Calculated properties

[PBEsol] isolated Co_ad on Ir(111) with a 1/4 ML Cl adlayer (remark: the added element's arrangement is assumed): nearest-neighbor Cl distance at the lowest-energy site = 2.15 Å, adatom z coordinate at its ground-state site, with the clean surface's topmost atom at z = 0 = 0.00 Å, Bader charge at the most stable site = 0.65 e, unsigned Hirshfeld spin moment of the adatom in its ground-state adsorption site = 1.63 μB